Simulation summary

transition-state theory on r2SCAN+rVV10 gives a single Ru adatom on Cu(100) covered by one pseudomorphic Zn layer (remark: not checked against measurements; the adatom is metastable, as it's lower once it enters or rearranges the surface; the adatom is partly embedded, or the surface buckles under it; functionals disagree on its spin; the added element's arrangement is assumed; the prefactor is assumed, and may be tenfold off) a hopping rate per path in the easiest direction at 25 °C of 130 s⁻¹, a hopping rate per path in the easiest direction at 100 °C of 23000 s⁻¹, a hopping rate per path in the easiest direction at 250 °C of 9.1e+06 s⁻¹ and a hopping rate per path in the easiest direction at 400 °C of 2.6e+08 s⁻¹.
TASK gives an O vacancy near the interface between monoclinic ZrO₂(001) and amorphous SiO₂, ZrO₂ on top (0.6 Å from interface 1 in a-SiO₂, coordinated by 1 Si and 1 Zr) (remark: one site in one model; the same calculation in HSE06 missed its lab check) a U_eff = E(q+1) + E(q−1) − 2E(q) at q = +1 of -0.90 eV, a U_eff = E(q+1) + E(q−1) − 2E(q) at q = 0 of 1.46 eV and a U_eff = E(q+1) + E(q−1) − 2E(q) at q = -1 of 0.64 eV.
HSE06 predicts that a Co interstitial defect (Coᵢ) in wurtzite GaN (charge +2, spin 3/2, about C3v symmetry, nucleus: N with 4 Ga at 1.98 to 2.00 Å, 2.41 Å from the atom with the most spin, mean of 3 alike) has a ¹⁴N HFC principal value Aii (lowest in magnitude) of 3.53 MHz, an intermediate-magnitude principal value of the ¹⁴N hyperfine tensor of 3.67 MHz, an A(¹⁴N) principal value (largest in magnitude) of 7.02 MHz and a core-polarization contribution to the ¹⁴N isotropic hyperfine coupling constant of -0.77 MHz.
RPBE//rev-vdW-DF2 gives CH₃ adlayer on Al-terminated Al₃Ta(110) (periodic surface cell of 1.4 square nanometres) (remark: not checked against measurements) a mean energy of adsorption per adsorbed species at 0.7 nm⁻² (more negative = stronger binding, zero = unbound) of -1.79 eV, a mean energy of adsorption per adsorbed species at 2.9 nm⁻² (more negative = stronger binding, zero = unbound) of -1.72 eV, a mean energy of adsorption per adsorbed species at 4.3 nm⁻² (more negative = stronger binding, zero = unbound) of -1.67 eV, a mean energy of adsorption per adsorbed species at 5.7 nm⁻² (more negative = stronger binding, zero = unbound) of -1.54 eV, a mean energy of adsorption per adsorbed species at 7.2 nm⁻² (more negative = stronger binding, zero = unbound) of -1.42 eV and a mean energy of adsorption per adsorbed species at 8.6 nm⁻² (more negative = stronger binding, zero = unbound) of -1.27 eV.
r2SCAN with HSE06 band edges predicts that a B interstitial defect (Bᵢ) in 3C-SiC (space group No. 216) (remark: a lower state may be missing; an unsure finite-size correction) has a (3+/2+) thermodynamic transition level above the valence band edge of 1.39 eV and a (3+/2+) thermodynamic transition level below the conduction band edge of 0.84 eV.
RPBE//r2SCAN+rVV10 predicts that the reaction H* + H* → H2(g) (recombinative desorption) at the two atoms of one dimer (Si-H and Si-H) on otherwise Cl-covered Si(001)-2×1 (2.36 nm² cell) (remark: not checked against measurements) has an energy of reaction to the separated products of 1.88 eV, a reaction energy to the adsorbed products, before desorption of 1.90 eV and a desorption energy of the gaseous product of -0.03 eV.
r2SCAN+rVV10 predicts that the etch step (*O)3Sn(OH) + HF(g) → (*O)3SnF + H2O(g) (HF replacing OH; Sn in place of the reacting Si atom) on (101) surface of α-cristobalite SiO₂ with a single-silanol density of 4.9 nm⁻² (lateral cell size: 1.63 nm²) has a slab valence band maximum (VBM) including surface states, relative to vacuum, before reaction of -8.28 eV, a position of the slab's lowest empty level prior to reaction, with the vacuum level set to zero of -3.25 eV, a position of the slab's highest occupied electronic level after the step and loss of any gaseous product (vacuum level set to zero) of -8.27 eV and a lowest unoccupied orbital energy ε_LUMO of the slab relative to E_vac (post-step, any volatile product removed) of -3.30 eV.
a collision-limit estimate on r2SCAN-D4//PBE0-D3(BJ) predicts that the gas-phase reaction Hf(NH2)3(NMe2) → Hf(NH2)3 + NMe2 (remark: not checked against measurements; a structure keeps a stray imaginary mode) has a log10(k∞,max/s⁻¹) at 200 °C of -20.5, a log10(k∞,max/s⁻¹) at 300 °C of -13.6 and a log10(k∞,max/s⁻¹) at 400 °C of -8.7.
ωB97M-V/SMD//B3LYP-D4 predicts that the first intermediate in the cleavage of the Si–Ge bond of the SiGe cluster model SiH(GeH₃)(OH)-GeH₃ by OH⁻ in water (3 further explicit waters, etchant at 1 mol/L, associative path; at this point: adduct) has a Wiberg bond index (WBI) for the Si-Ge bond to the departing group of 0.69, an IAO atomic charge at the Si centre of 1.01 e and an intrinsic atomic orbital (IAO) charge of the departing germanium of -0.03 e.
HSE06 on r2SCAN+rVV10 geometries gives a heterobilayer of InSe stacked on polar α-In₂Se₃ (cells: 1×1 on 1×1, polar layer: strained to match, dipole toward InSe, fourfold side at the interface) (remark: not checked against measurements) a VBM energy at 0.26 of the Γ→M path referenced to the vacuum level above of -5.518 eV, a fraction of the VBM state localized on layer 1 from the bottom of 100 %, a fraction of the VBM state localized on layer 2 from the bottom of 0.00 %, a CBM energy at the Γ point referenced to the top-surface vacuum level of -4.267 eV, a layer 1 character of the conduction-band minimum (bottom layer = 1) of 38 % and a layer 2 character of the conduction-band minimum (bottom layer = 1) of 62 %.
r2SCAN gives an O atom (bonded to 1 In and 3 Zn; 3.90 Å from the defect) at an O vacancy (charge +2; the missing O was bonded to 1 Ga and 3 Zn; nearest metals Ga at 2.3 Å, Zn at 2.6 Å, Zn at 3.1 Å, Zn at 3.5 Å and Ga at 3.6 Å) in amorphous InGaZnO₄ with a low mass density of 5.53 g cm⁻³ (remark: not checked against measurements; a learned potential made the glass; without the cell's charged background, about 0.2 eV higher per unit of positive charge; with the core hole its sign may differ) an initial-state O 1s binding energy relative to the average for oxygen in the defect-free film of 0.30 eV and a change in the atom's initial-state O 1s binding energy on introducing the defect of -0.11 eV.
rev-vdW-DF2 on r2SCAN+rVV10 geometries gives one Bi atom on free-standing monolayer 1H-WSe2 with a vacancy of one W and all its six Se neighbours (remark: the same calculation in r2SCAN+rVV10 missed its lab check; the empty opening is metastable) an E_ads at the most favorable site, referenced to the isolated atom, positive for binding of 6.07 eV and a ΔE at the most stable site, relative to an adatom on the defect-free sheet of -5.74 eV.